Computed values

crystal	case	method	remark	result
Ag at the Mo(001)/TiN(001) coincidence interface	substituting for Mo 1.2 Å from the interface plane, one solute atom per 0.79 nm², matched at 8:9 surface cells, rotated by 45°, TiN strained by -0.7% and -0.7%	r2SCAN	not checked against measurements; an idealized interface, with no sites tried inside the TiN	ΔE_seg (bulk Mo substitutional reference, negative = exothermic segregation) -0.95 eV
Ni at the Σ7 [-111] symmetric tilt boundary with a (321) boundary plane in bcc Mo	one solute atom per 0.93 nm²	r2SCAN	this method missed its lab check	min E_seg vs. substitutional solute in bulk Mo (E_seg < 0: segregation favored) -1.35 eV